Calculated properties

Crystal  Space group  System  Functional  Partial charge on sulfur from Bader analysis [e]  S Bader volume [Å^3]
ScAl  Pm-3m  S bound to the Al vacancy, S with 1 Al and 4 Sc neighbors  r²SCAN  -1.73  23.4